Simulation summary

Task: estimate the HSE06 + one-dimensional multiphonon theory result for an Y substitutional on Zr (Y_Zr) in O4SiZr (No. 141) (net spin 1 μB at charge 0 and 0 μB at charge -1) (remark: the carrier changes its orbital on the way; depends on the cell's size; from an extrapolated curve; other routes probably dominate; such values missed their lab check badly, and real capture can be far faster).
Answer: hole capture cross section by direct multiphonon emission at 150 K for the defect in charge state -1 1.3e-15 cm²